Computed values

| compound | symmetry | case | method | remark | result |
|---|---|---|---|---|---|
| the reaction SiClN(CH3)2* → SiN(CH3)2* + Cl* on Si-terminated Mo3Si(110) | - | - | harmonic transition-state theory on rev-vdW-DF2 | this method missed its lab check on barriers | decadic logarithm of the forward rate coefficient in s⁻¹ at 200 °C 8.0; decadic logarithm of the forward rate coefficient in s⁻¹ at 300 °C 9.1; decadic logarithm of the forward rate coefficient in s⁻¹ at 400 °C 9.9; log10 of the reverse rate constant in s⁻¹ at 300 °C, per site at unit coverages 11.0 |
| gaseous HNEtMe⁺ | - | doublet, cation of: ethylmethylamine | ωB97X-D3(BJ) | - | Hirshfeld group spin population ρ_spin(CH2) 0.16; Hirshfeld group spin population ρ_spin(NH) 0.70 |
| amorphous-phase InGaZnO4 | - | In atom (bonded to 5 O; 3.83 Å from the defect) at interstitial H (charge +1; as a hydroxyl; nearest metals Ga at 2.5 Å, Ga at 2.6 Å, In at 2.6 Å, Ga at 2.9 Å and Zn at 3.1 Å) | HSE06 on r²SCAN geometries | such values missed their lab check, which had only other elements; a learned potential made the glass | ¹¹⁵In nuclear quadrupole coupling constant (C_Q) 224 MHz |
| gaseous Zr(OEt)4⁻ | - | doublet, anion of: tetraethoxozirconium | ωB97X-D3(BJ) | the ion is at best metastable | stockholder (Hirshfeld) charge on Zr 0.55 e; least positive Hirshfeld charge on one ethoxo ligand -0.39 e; most positive Hirshfeld charge on one ethoxo ligand -0.38 e; Hirshfeld spin on Zr 0.84; Hirshfeld spin population on each ethoxo ligand 0.04 |
| surface-hydroxylated m-ZrO2(-111) (4.5 OH_br/nm²) | - | O atom (in ClMoO2; bonded to Mo, and to Zr of the surface; one of 2 alike) of the adsorbed product of the step O-H* + MoO2Cl2 → O-MoO2Cl* + HCl, coverage 0.75 × 10¹⁴ cm⁻² | r²SCAN on r²SCAN+rVV10 geometries | the product may have lower forms | Bader charge on O in the ground state -0.97 e; atoms-in-molecules (AIM) charge on O with the core vacancy present and its charge counted -0.64 e; Bader electrons gained by the adsorbate upon core-hole creation (overestimates the charge transfer) 0.37; spread of initial-state O 1s binding-energy shifts over like sites (maximum minus minimum) 0.19 eV |
| platinum at the coincidence-lattice interface of copper (111) with the (0001) face of β-phase Si3N4 | - | A = 0.50 nm² per solute, coincidence lattice of 9:1 surface meshes, azimuthal rotation 0°, Si3N4 strained by -0.3% and -0.3% | DFT-PBEsol | the same calculation in r2SCAN missed its lab check; an idealized interface, with no sites tried inside the Si3N4; the conductor would break within itself first; the fracture surfaces are metastable; includes a transfer of charge that parted faces wouldn't have | Rice-Wang embrittlement energy per solute atom, signed negative for embrittlers and positive for cohesion enhancers, solute ending up on the Si3N4 fracture surface 0.97 eV |
| Al(C6H6O7)(H2O)3⁺ (aq) | - | octahedral, singlet, ligand bound by 1 alcohol OH and 2 carboxyl O, protonated at carboxyl O and coordinated alcohol O; ligand, in any protonation state: citrate | ωB97M-V/SMD//B3LYP-D4 with 12 explicit outer waters | - | total IAO charge on the outer water molecules 0.43 e |
| Rh | Fm-3m | Ni migration by the vacancy mechanism, path: the lowest for long-range travel, on Rh's site, paired with a vacancy of Rh | DFT-r2SCAN | the same calculation in PBEsol missed its lab check | activation volume for migration (positive when the barrier increases with pressure) 2.2 Å³; biaxial strain sensitivity of the activation energy for migration, (111) plane, tension positive, signed minimum over orientations -74 meV/%; strain derivative of the migration barrier for biaxial strain in the (111) plane (tensile positive), maximum over orientations -52 meV/%; lowest (signed) strain coefficient of the migration energy among orientations, under uniaxial tension along [100] -103 meV/%; (∂E_m/∂ε)_max over orientations, uniaxial stress along [100], tension positive 29 meV/% |
| α-quartz SiO2(0001) with 9.7 geminal OH groups per nm² | - | etch step (*O)2Si(OH)2 + HF(g) → (*O)SiF(OH)2 + *OH (HF breaking the Si-O back bond, with a neighbouring group of the surface as the proton's relay), 1.44 nm^2 surface supercell | ωB97M-V//r²SCAN+rVV10 | r2SCAN+rVV10 missed its lab check on barriers; a higher saddle may lie on the way | activation energy from the adsorbed state 1.83 eV; relative energy of the transition state, with the separated reactants as zero 1.37 eV; activation energy of the reverse reaction 0.86 eV |
| gaseous Al(SiMe3)Cl | - | name: chloro(trimethylsilyl)aluminium | ωB97M-V//ωB97X-D3(BJ) | not checked against measurements | vertical ionisation energy (VIE) 6.82 eV; vertical electron affinity 1.10 eV; adiabatic electron affinity (EA_a) 1.60 eV; vertical detachment energy of the anion 1.90 eV |
| clean Cu(110) surface after uptake of 2.8 H atoms/nm² | - | 0.72 nm^2 surface supercell | r²SCAN+rVV10 | from a provisional projection | ICOHP(H-Cu), mean for added H bonded to 3 Cu -1.31 eV; mean ICOBI per H–Cu bond, added H with 3 Cu neighbours 0.17 |
| bare Ru(0001) | - | reaction Ru(EtCp)(NC4H4) → Ru(EtCp)* + NC4H4* (Ru(EtCp)(NC4H4) = (ethylcyclopentadienyl)(pyrrolyl)ruthenium) at a full inhibitor layer of acetylacetone (enol) (bound by Hacac → C5H7O2* + ½ H2; 2.5 per nm²), 1.57 nm² cell | r²SCAN+rVV10 | an unconfirmed saddle; the inhibitors move aside, over an unknown barrier | shorter of the two reacting Ru-N distances at the TS 2.11 Å; longer active Ru-N distance in the transition state 3.30 Å; shortest reacting Ru–C bond distance in the transition-state structure, of 4 3.29 Å; reacting Ru-C distance at the transition state, longest of 4 4.34 Å; reacting Ru–Ru distance in the transition state 2.75 Å |